Calculated properties

Within DFT (r2SCAN), diffusion of the Ti self-interstitial along the coincidence interface of C54 TiSi2(001) with N-terminated wurtzite AlN(000-1) (lattice-matched with 4:9 surface cells at a relative rotation of 0.1°, AlN lattice strained 2.5% and 1.9%, lattice parameters ordered a < b < c) (remark: this method missed its lab check; an idealized interface; the defect's lowest form includes an antisite, and might come apart; a path might leave an antisite behind) is found to have a minimum migration barrier over directions, relative to the bulk value of 0.54 eV and a migration barrier in the easiest direction minus the bulk's, plus the segregation energy of -2.62 eV. diffusion of the Al self-interstitial along the coincidence interface of NiAl(110) with O-terminated α-quartz SiO2(0001) (surface cell ratio 15:8, misorientation 30°, ε1 = 2.9% and ε2 = 0.8% in SiO₂) was studied in RPBE (remark: the same calculation in r2SCAN missed its lab check; an idealized interface; the defect's lowest form includes an antisite, and might come apart), where its minimum migration barrier over directions, relative to the bulk value equals 1.42 eV and its migration barrier in the easiest direction minus the bulk's, plus the segregation energy equals -4.36 eV. Within DFT-PBEsol, diffusion of the pair of substitutional Si and a vacancy on Ta sites along the (0001) twin boundary in WC-type TaN (remark: not checked against measurements; not relaxed in its magnetic state) is found to have a minimum migration barrier over directions, relative to the bulk value of 0.06 eV and a migration barrier in the easiest direction minus the bulk's, plus the segregation energy of -1.04 eV. Within RPBE, diffusion of the interstitial C along the coincidence interface of Si-terminated CoSi2(111) with bcc Ta(110) (near-coincidence match 5:8, rotated through 24.7°, Ta layer strained in plane by 0.5% and -1.5%) (remark: the same calculation in r2SCAN missed its lab check; an idealized interface; the defect probably lies lower away from the interface; the defect's lowest form includes an antisite, and might come apart; some host atoms leave their sites in the lowest form) is found to have a minimum migration barrier over directions, relative to the bulk value of 0.03 eV and a migration barrier in the easiest direction minus the bulk's, plus the segregation energy of -2.93 eV. Within RPBE, F interstitial transport along the (131) twin in C54-structured TiSi₂ (conventional cell with a the shortest and c the longest edge) (remark: not checked against measurements; some host atoms leave their sites in the lowest form) is found to have a minimum migration barrier over directions, relative to the bulk value of 0.67 eV and a migration barrier in the easiest direction minus the bulk's, plus the segregation energy of -0.30 eV. diffusion of the Si self-interstitial along the coincidence interface of Si-terminated NiSi2(111) with Ta-terminated WC-type TaN(0001) (matched at 7:12 surface cells, rotated by 10.9°, TaN strained by -1% and -1%) was studied in RPBE (remark: the same calculation in r2SCAN missed its lab check; an idealized interface; a path might leave an antisite behind; the defect's lowest form includes an antisite, and might come apart), where its minimum migration barrier over directions, relative to the bulk value equals 0.69 eV and its migration barrier in the easiest direction minus the bulk's, plus the segregation energy equals -2.31 eV.